First-principles data

| compound | space group | case | functional | remark | result |
|---|---|---|---|---|---|
| In2Au4BiSb | Amm2 | -0.8% uniaxial strain along [010] | PBEsol | doubtful | total energy per atom referenced to zero strain 0.121 meV atom⁻¹ |
| Ti2CuAl | P21/m | -1.2% uniaxial strain along [100] | PET-MAD-S 1.6 (machine-learned potential) | - | total energy per atom referenced to zero strain 0.477 meV atom⁻¹; uniaxial stress σ (positive in tension) -0.839 GPa |
| Hf2CS MAX phase | - | ε_biax = -3% in the (0001) plane, all other strains zero | PET-OMAD-S (machine-learned potential) | - | total energy per atom referenced to zero strain 34.96 meV atom⁻¹; mean in-plane stress (negative in compression) -13.75 GPa |
| Ga2PAs | Cm, monoclinic | biaxially strained by +2% in the (010) plane | PBEsol | - | total energy per atom referenced to zero strain 8.690 meV atom⁻¹; mean in-plane stress (negative in compression) 3.183 GPa |
| Ti2Sn intermetallic | P63/mmc, hexagonal | +3.6% [1-100]/[0001] shear strain | PBEsol | - | total energy per atom referenced to zero strain 3.854 meV atom⁻¹; shear stress σs 1.929 GPa |
| Cd4ZnSe5 (cadmium zinc selenide) | I-4, tetragonal | biaxially strained by -1.2% in the (001) plane | SevenNet-l3i5+D3(BJ) (machine-learned potential) | - | total energy per atom referenced to zero strain 0.976 meV atom⁻¹; mean in-plane stress (negative in compression) -0.480 GPa |
| pyrite-type iridium dioxide | - | biaxially strained by +1.5% in the (001) plane | PET-OMat-S (machine-learned potential) | - | total energy per atom referenced to zero strain 6.236 meV atom⁻¹; mean in-plane stress (negative in compression) 6.611 GPa |
| Ag3Pd3Sn2 intermetallic | R3m, rhombohedral | +4.5% [0001]/[1-100] shear strain | MACE-MPA-0 (machine-learned potential) | - | total energy per atom referenced to zero strain 1.915 meV atom⁻¹; shear stress σs 0.774 GPa |